First-principles data

HSE06 gives an O vacancy holding one H in amorphous Al-Sn-Zn oxide (Al:Sn:Zn = 1:2:4) (remark: a learned potential made the glass; not checked against measurements) a σ over sites of the H insertion energy per atom, from H2 gas into the vacancy, empty charge state 0, filled charge state +1, E_F = CBM of 0.47 eV and a σ over sites of the H insertion energy per atom, from H2 gas into the vacancy, empty charge state +2, filled charge state +1, E_F = CBM of 0.30 eV.

HSE06 gives Au on Zr's site in monoclinic ZrO2 (P21/c) (charge -2, spin 1/2, about C1 symmetry, nucleus: O with 1 Au at 2.09 Å and 3 Zr at 2.09 to 2.24 Å, 2.09 Å from the atom with the most spin) a net p-electron spin within the atom's projector augmented-wave sphere of 0.061 electrons.

HSE06-D3(BJ)//r2SCAN+rVV10 gives the reaction O-H* + SiH2(NHtBu)2 → O-SiH2(NHtBu)* + tBuNH2 (first ligand exchange) on hydroxylated HfO2(-111) of the monoclinic phase, with 2.3 terminal and 2.3 bridging OH groups per nm² (in-plane supercell area of 1.31 nm²) (remark: r2SCAN+rVV10 missed its lab check on barriers; a more strongly bound state lies off this path; the gas binds more strongly elsewhere, from where a barrier would be higher; the saddle may be that of another motion) an activation energy, greatest rise from a minimum to a saddle point of 0.33 eV.

r2SCAN gives an O atom (bonded to 2 Ga and 1 Zn; 3.49 Å from the defect) at an O vacancy (charge +2; the missing O was bonded to 2 Ga and 1 Zn; nearest metals Ga at 2.1 Å, Zn at 2.6 Å, Zn at 3.0 Å, Ga at 3.3 Å and Zn at 3.4 Å) in non-crystalline Ga-Zn oxide of metal composition Ga:Zn = 1:5 (remark: not checked against measurements; a learned potential made the glass; without the cell's charged background, about 0.2 eV higher per unit of positive charge; with the core hole its sign may differ) an initial-state ΔBE(O 1s) vs. the O mean in the defect-free film of 0.07 eV and an initial-state O 1s core-level binding energy shift relative to the same atom in the defect-free structure of 0.06 eV.

LAK on r2SCAN geometries gives a Ga atom (bonded to 5 O; 3.37 Å from the defect) at interstitial H (charge -1; as a hydroxyl; nearest metals Ga at 2.5 Å, Ga at 2.6 Å, Ga at 3.1 Å, Ga at 3.1 Å and Ga at 3.2 Å) in am-Ga2O3 (remark: such values missed their lab check; a learned potential made the glass; metals trap two of the electrons; includes a lasting rearrangement of the glass) a ⁷¹Ga quadrupole coupling constant (C_Q) of -9.2 MHz.

PBEsol on HSE06 geometries gives silicon-site aluminum next to silicon-site hafnium in alpha-quartz silica (charge 0, spin 1/2, about C1 symmetry, nucleus: O with 1 Al at 1.79 Å and 1 Hf at 2.01 Å, with the most spin) (remark: HSE06, which gave the structure, may spread the hole too far) an isotropic part of the ¹⁷O hyperfine tensor of -23.5 MHz, an axial component of the ¹⁷O hyperfine tensor, (A∥ − A_iso)/2 of -74.5 MHz, a ¹⁷O nuclear quadrupole coupling e²Qq/h of -8.44 MHz and a ∫(ρ↑ − ρ↓) dV over the atom's Voronoi cell of 0.509 electrons.

HSE06 gives an O vacancy in amorphous SnO2 (mean over 4 sites with 4 Sn around the O site, Fermi level at the conduction band minimum, against ½O2) (remark: a learned potential made the glass; not checked against measurements) a defect formation energy E^f[X^q] for q = +2 of 1.27 eV.

HSE06 on r2SCAN+rVV10 geometries predicts that lithium and gallium co-doped ZnO, rocksalt phase, at 25% and 25% of the cation sites, respectively (zero external stress, random alloy modelled by one Zn24Li12Ga12O48 SQS) (remark: not checked against measurements) has a VBM relative to wurtzite, aligned at the anions of -0.57 eV and a shift of the conduction band minimum from its wurtzite-phase value, referenced to the anions of 0.72 eV.